Simulation summary

According to DFT-LDA, Ca2TaSnO6 [P4/mmm, no. 123] (at 2.5 GPa) has an a of 5.613 Å, a unit-cell edge length c of 3.957 Å, a crystallographic density Dx of 6.337 g/cm³ and a mean NN distance of 2.143 Å.

At the DFT (PBEsol) level, ordered Ga0.6Al0.4Sb [R3m, no. 160] shows an a of 4.340 Å, a unit-cell edge length c of 53.10 Å, a crystallographic density Dx of 5.015 g/cm³, a mean NN distance of 2.652 Å, a shortest Sb nearest-neighbour distance of 2.644 Å and a maximum distance from Sb to its first-shell neighbors of 2.671 Å.